DFT results

| formula | symmetry | theory | optical reflectivity R at 450 nm [%] | optical reflectivity R at 550 nm [%] | optical reflectivity R at 633 nm [%] | optical reflectivity R at 650 nm [%] |
|---|---|---|---|---|---|---|
| Pd8GeSb2 | C2/m, no. 12 | DFT-r2SCAN | 48 | 55 | 59 | 59 |
| BaRh4P2 | P4_2/mnm, no. 136 | DFT-r2SCAN | 56 | 61 | 62 | 63 |